Computed values

r2SCAN+rVV10 predicts that LiHfON (P4/mmm) has a volume per atom of 10.2 Å³/atom.
DFT (r2SCAN) predicts that the (101) surface of manganese boride MnB4 (Pnnm) (remark: on (101), with the saddle 0.07 eV below the gas) has an activation barrier E_a for dissociative adsorption of H2O(g) calculated with the r2SCAN functional of 0.00 eV.
r2SCAN+rVV10 gives As2 Sb1 Sn3 (P-3m1) a theoretical density of 6.92 g/cm^3, an energy relative to competing phases of 23 meV atom⁻¹, a cohesion energy of 3.27 eV/atom and a D(E_F) of 0.32 per eV per atom.
r2SCAN+rVV10 gives half-Heusler TiPdSn(111) surface (F-43m) an E_surf of 1.85 J/m².
DFT (r2SCAN) predicts that YCu11Al intermetallic (C2/m) has a total magnetic moment per atom of 0.00 Bohr magnetons per atom.
DFT (r2SCAN) predicts that MnFe14Co intermetallic (Cmmm) has an average energy of a set of vacancies of 1.91 eV.
DFT (r2SCAN) predicts that the (100) surface of ScRh3Ga2 intermetallic (Cmmm) has an E_surf of 1.80 J/m².
DFT (r2SCAN) gives a neutral Cr monovacancy in chromium rhodium arsenide CrRhAs (P-62m) a total magnetic moment change ΔM upon vacancy formation of 4.31 Bohr magnetons.
DFT (r2SCAN) predicts that the hafnium iron germanide Hf24FeGe15 (Imm2) has a total magnetic moment per atom of 0.00 Bohr magnetons per atom.
DFT (r2SCAN) predicts that the (111) surface of Tb2PdAg (Fm-3m) has an E_surf of 1.15 J/m².
DFT (r2SCAN) predicts that pyrite-type MgSe2(100) surface (Pa-3) has a r2SCAN energy change on adsorption of H2 without dissociation of -0.09 eV.
DFT (r2SCAN) predicts that the platinum tin tungsten oxide PtSn7W8O32 (C2) has a formation energy from the elements of -1.95 eV/atom.
hybrid DFT (HSE06) predicts that RaZrO3 (Pm-3m) has a calculated VBM–CBM gap of 4.72 eV.
DFT (r2SCAN) gives the (103) surface of TaAs (I41md) (remark: on the As side of (103), next to Ta) an activation barrier E_a for CO2(ads) dissociation calculated with the r2SCAN functional of 0.60 eV and an E_FS(CO2 dissociation, adjacent fragments, r²SCAN) of -0.94 eV.
r2SCAN+rVV10 predicts that C2 Hf1 N4(001) surface (Pbcn) has an E_surf of 0.66 J/m².
r2SCAN+rVV10 predicts that Cu2 S1 Se2 Sn1 (Cmc2_1) has an elongation of the crystal's equilibrium form of 1.01, a flatness of the Wulff polyhedron of 1.229, a percentage of total facet area from the dominant form in the equilibrium morphology of 30 %, a weighted surface energy γ̄ (Wulff shape) of 0.44 J/m², a formation energy of a 5 nm nanoparticle of -0.260 eV/atom and a particle sphericity from the Wulff construction of 0.89.
DFT (r2SCAN) gives the (130) surface of praseodymium nickel phosphide Pr2Ni7P4 (Pmn2_1) (nonmagnetic calculation) an E_surf of 1.34 J/m².
r2SCAN+rVV10 predicts that BaSn3O4 (P21/c) has a calculated VBM–CBM gap of 1.63 eV.
hybrid DFT (HSE06) predicts that the silver indium gallium oxide Ag2InGaO4 (P-3m1) has a calculated VBM–CBM gap of 1.75 eV.
DFT (r2SCAN) gives zircon-type ScVO4 (I41/amd) an elongation of the crystal's equilibrium form of 1.28, a flatness of the Wulff polyhedron of 1, a percentage of total facet area from the dominant form in the equilibrium morphology of 45 %, a weighted surface energy γ̄ (Wulff shape) of 0.739 J/m², a formation energy of a 5 nm nanoparticle of -3.078 eV/atom and a particle sphericity from the Wulff construction of 0.89.
DFT (r2SCAN) predicts that Ni2Rh3 intermetallic (C2/m) has a formation energy from the elements of 0.04 eV/atom.
DFT (r2SCAN) gives alpha-K2CO3 a total magnetic moment per atom of 0.00 Bohr magnetons per atom.
hybrid DFT (HSE06) gives the calcium zirconium oxide CaZrO3 (Cmcm) a calculated VBM–CBM gap of 5.21 eV.
r2SCANh gives SnGeTe2 (Pm) a formation energy from the elements of -0.12 eV/atom.